YCoC (P42/mmc): calculated and measured properties

Lattice constant a: calculated: r²SCAN 3.634 Å | lab: 3.65 Å
Lattice constant c: calculated: r²SCAN 6.911 Å | lab: 6.864 Å
Band gap: calculated: LDA 0.00 eV; WC 0.00 eV; BEEF-vdW 0.00 eV; HSE 0.00 eV; rev-vdW-DF2 0.00 eV; GGA-PBE 0.00 eV; PBEsol+SOC 0.00 eV; HSE12s 0.00 eV; r²SCAN 0.00 eV; r2SCAN+rVV10 0.00 eV; PBEsol+DMFT 0.00 eV; GGA-PBEsol 0.00 eV | lab: 0 eV (a metal, no gap)